DFT results

amorphous In2O3 (a-In2O3), O atom (bonded to 4 In at 2.15 to 2.33 Å), quenched structure 5, no defects by LAK on r²SCAN geometries (remark: such values missed their lab check; a learned potential made the glass) => ¹⁷O quadrupolar coupling constant C_Q -1.79 MHz
Si-H scission by HF (aq., Si(SiH3)3-H cluster for Si), 2 extra explicit H2O, [etchant] = 1 M, associative pathway by r²SCAN-D4/SMD//B3LYP-D4 (remark: this method missed its lab check) => Gibbs free energy of the reactant complex relative to the separated reactants at 25 °C 30.2 kJ mol⁻¹, ΔGIM relative to the sum of the isolated reactants (adduct intermediate, T = 25 °C) 108.9 kJ mol⁻¹, ΔG(separated reactants → TS2) at 25 °C (2 H transfers with Si–H bond breaking) 113.3 kJ mol⁻¹, relative Gibbs energy of the post-reaction complex (25 °C, separated reactants as zero) -19.7 kJ mol⁻¹
orthorhombic NiSi (nickel monosilicide) (space group Pnma, no. 62), Ge-C pair (Ge on Si's site and C off-centre on a vacant Ni site), MnP prototype, 96-site cell, d_pair = 4.18 Å, d_sites = 3.48 Å, no host atom neighboring both defects, C adjacent to 4 Si + 1 Ni by RPBE on rescaled r²SCAN geometries (remark: not checked against measurements; may include binding to the vacancy beside C) => binding energy (positive for attraction) -0.010 eV
anatase cell of 16 TiO2 units in which gadolinium replaces 1 of the titanium atoms and fluorine replaces 1 of the oxygen atoms, most stable arrangement identified, cell fully relaxed at 0 GPa by GGA-PBEsol (remark: the same calculation in r2SCAN+rVV10 missed its lab check; the rutile cell can't hold a distortion that may lower it; these methods wrongly put other TiO2 phases below rutile) => total energy with respect to the rutile phase -67.0 meV per formula unit